- Cs2CuRhF6 (cesium copper rhodium fluoride) (No. 225): WC computed energy gap 0.76 eV
- intermetallic Pd7LiCu4 (No. 25): PBEsol density of electronic states g(E) within roughly 0.4 eV on either side of the Fermi level 0.784 states/eV per atom
- HfVSe2Te2 (P-3m1): PBEsol+SOC magnetization M 0.20 μB per atom
- intermetallic TiNb2Mn3 (No. 123): PET-OMat-S (machine-learned potential) lowest optical phonon frequency at Γ (imaginary shown as negative) 95.37 cm^-1
- Co4Al3Si (cobalt aluminum silicide) (No. 146), [1-100], [0001] shear strain component = +1.8%: HSE06 computed energy gap 0.00 eV
- C5H13Cl3N2Mn (No. 4): LDA maximum site-projected spin moment 4.281 μ_B
- intermetallic Fe2Pt3Ni2 (No. 8): EAM (force field) lowest optical phonon frequency at Γ (imaginary shown as negative) 63.88 cm^-1
- intermetallic Lu5TiZn6 (No. 71): MACE-MPA-0 (machine-learned potential) lowest optical phonon frequency at Γ (imaginary shown as negative) 39.18 cm^-1